Computed values

| compound | case | functional | remark | O 1s XPS binding energy shift (initial-state approximation) referenced to the mean of all O sites in the defect-free film [eV] | initial-state chemical shift of the O 1s XPS binding energy from the same atom's defect-free value [eV] |
|---|---|---|---|---|---|
| a-InGaZnO<sub>4</sub> cooled at a rate of 3 × 10¹² K/s | O atom (bonded to 2 In, 1 Ga and 1 Zn; 2.72 Å from the defect) at an O vacancy (charge +2; the missing O was bonded to 1 In, 2 Ga and 1 Zn; nearest metals In at 2.2 Å, Zn at 2.4 Å, Ga at 2.5 Å, Ga at 2.8 Å and In at 3.1 Å) | DFT (r2SCAN) | not checked against measurements; a learned potential made the glass; without the cell's charged background, about 0.2 eV higher per unit of positive charge; with the core hole its sign may differ | 0.55 | 0.42 |
| non-crystalline In–Ga–Zn oxide with [In]:[Ga]:[Zn] = 2:2:1 | O atom (bonded to 2 Ga and 1 Zn; to 1 In, 2 Ga and 1 Zn without the defect; 2.79 Å from the defect) at interstitial H (charge -1; as a hydroxyl; nearest metals In at 2.5 Å, Zn at 2.5 Å, In at 2.9 Å, Zn at 3.0 Å and In at 3.2 Å) | DFT (r2SCAN) | not checked against measurements; a learned potential made the glass; metals trap two of the electrons, and in HSE06 such forms are almost never as stable as charge +1; includes a lasting rearrangement of the glass; without the cell's charged background, about 0.2 eV higher per unit of positive charge; with the core hole its sign may differ | -0.63 | -0.23 |
| non-crystalline In–Ga–Zn oxide with [In]:[Ga]:[Zn] = 1:3:2 | O atom (bonded to 1 In, 2 Ga and 1 Zn; to 2 Ga and 1 Zn without the defect; 2.84 Å from the defect) at an O vacancy holding two H (charge +2; as one H on metal and a hydroxyl; the missing O was bonded to 2 Ga and 1 Zn; nearest metals Ga at 1.9 Å, Ga at 2.0 Å, Zn at 2.9 Å, Ga at 3.3 Å and Ga at 3.3 Å) | DFT (r2SCAN) | not checked against measurements; a learned potential made the glass; without the cell's charged background, about 0.2 eV higher per unit of positive charge; with the core hole its sign may differ | 0.45 | 0.61 |
| amorphous In-Ga-O with In:Ga = 1:1 | O atom (bonded to 2 In and 1 Ga; 3.46 Å from the defect) at interstitial H (charge -1; as H on metal; nearest metals Ga at 1.6 Å, In at 1.8 Å, Ga at 3.3 Å, In at 3.3 Å and In at 3.5 Å) | DFT (r2SCAN) | not checked against measurements; a learned potential made the glass; usually not the lowest form at this charge; includes a lasting rearrangement of the glass; without the cell's charged background, about 0.2 eV higher per unit of positive charge; with the core hole its sign may differ | -0.53 | -0.15 |
| amorphous In-Ga oxide (In:Ga = 3:1) | O atom (bonded to 4 In; 2.87 Å from the defect) at an O vacancy (charge 0; the missing O was bonded to 4 In; nearest metals In at 1.8 Å, In at 2.2 Å, In at 2.3 Å, In at 2.4 Å and Ga at 3.6 Å) | DFT (r2SCAN) | not checked against measurements; a learned potential made the glass; with the core hole its sign may differ | 0.32 | 0.15 |
| non-crystalline In–Ga–Zn oxide with [In]:[Ga]:[Zn] = 10:1:1 | O atom (bonded to 4 In; 2.47 Å from the defect) at an O vacancy (charge +2; the missing O was bonded to 3 In and 1 Zn; nearest metals In at 2.5 Å, In at 2.5 Å, In at 2.6 Å, Zn at 2.7 Å and In at 3.3 Å) | DFT (r2SCAN) | not checked against measurements; a learned potential made the glass; without the cell's charged background, about 0.2 eV higher per unit of positive charge; with the core hole its sign may differ | 0.19 | 0.37 |
| non-crystalline In–Ga–Zn oxide with [In]:[Ga]:[Zn] = 3:1:1 | O atom (neighbours Ga at 1.86 Å (which has 4 O), Zn at 1.96 Å (3 O), Zn at 2.08 Å (4 O), In at 2.16 Å (5 O); 2.44 Å from the defect) at an O vacancy holding two H (charge 0; as two H on metals; the missing O was bonded to 2 In and 2 Zn; nearest metals Zn at 1.9 Å, In at 2.2 Å, Zn at 2.5 Å, In at 2.5 Å and Zn at 3.0 Å) | DFT (r2SCAN) | not checked against measurements; a learned potential made the glass; with the core hole its sign may differ | 0.71 | 0.36 |
| non-crystalline In–Ga–Zn oxide with [In]:[Ga]:[Zn] = 2:1:1 | O atom (bonded to 1 In and 2 Ga; to 2 In and 2 Ga without the defect; 3.61 Å from the defect) at an O vacancy (charge +2; the missing O was bonded to 2 In and 1 Ga; nearest metals In at 2.3 Å, Ga at 2.4 Å, In at 2.4 Å, In at 2.7 Å and Ga at 3.5 Å) | DFT (r2SCAN) | not checked against measurements; a learned potential made the glass; includes a lasting rearrangement of the glass; without the cell's charged background, about 0.2 eV higher per unit of positive charge; with the core hole its sign may differ | 0.65 | -0.10 |